According to vdW-DF3-opt2, a neutral missing La atom in La₂Ni₉Si [Cmmm, orthorhombic] (36-atom cell) has a DOS near EF (about ±0.4 eV) of 1.135 states/eV per atom.
According to r²SCAN+SOC, N at the B position (9-fold site) in B₂NbZr [C2, monoclinic] (1 in 14) has a DOS near EF (about ±0.4 eV) of 0.316 states/eV per atom.
At the BEEF-vdW level, neutral interstitial B in NbNi₈Pt₃ [P3m1, trigonal] (36-atom cell) shows a DOS near EF (about ±0.4 eV) of 1.243 states/eV per atom, a spin polarisation in the vicinity of the Fermi level of -26.65 %, a total spin magnetic moment of the cell of 7.854 μ_B and a largest atomic spin magnetic moment of 0.483 μ_B.
At the r²SCAN+SOC level, a neutral missing Ir atom in AlIrSc₂ [Fm3̄m, cubic] (32-atom cell) shows a DOS near EF (about ±0.4 eV) of 0.426 states/eV per atom.
According to PBEsol, Cu substituting for Co in Fe2CoPt2Ni3 [P4mm] (1 in 4) has a DOS near EF (about ±0.4 eV) of 0.931 states/eV per atom, a spin polarisation in the vicinity of the Fermi level of -54.17 %, a total spin magnetic moment of the cell of 38.99 μ_B and a largest atomic spin magnetic moment of 2.980 μ_B.
According to r2SCAN, NiTa [P4/nmm, tetragonal] has a DOS near EF (about ±0.4 eV) of 0.505 states/eV per atom.
According to PBEsol, Hg at the Ga position in Fe₅Ga₂Si [I4/mmm, tetragonal] (25% Hg) has a DOS near EF (about ±0.4 eV) of 1.069 states/eV per atom, a spin polarisation in the vicinity of the Fermi level of -28.56 %, a total spin magnetic moment of the cell of 15.35 μ_B and a largest atomic spin magnetic moment of 2.443 μ_B.
At the HISS level, Mo at the Nb position in C₂HfNb₂ [C2/m, monoclinic] (1 in 14) shows a DOS near EF (about ±0.4 eV) of 0.219 states/eV per atom.
According to EV93, neutral interstitial O in MnPt₉Sc₂ [P4/mmm, tetragonal] (24-atom cell) has a DOS near EF (about ±0.4 eV) of 0.661 states/eV per atom, a spin polarisation in the vicinity of the Fermi level of 10.34 %, a total spin magnetic moment of the cell of 8.839 μ_B and a largest atomic spin magnetic moment of 3.834 μ_B.
According to PBEsol, high-temperature Ir₂LaSi₂ has a DOS near EF (about ±0.4 eV) of 0.544 states/eV per atom.
According to AM05, Cu₄PtTa [F4̄3m, cubic] has a DOS near EF (about ±0.4 eV) of 0.437 states/eV per atom.
At the TASK level, In₆Sn₇ [R3̄m, rhombohedral] shows a DOS near EF (about ±0.4 eV) of 0.431 states/eV per atom.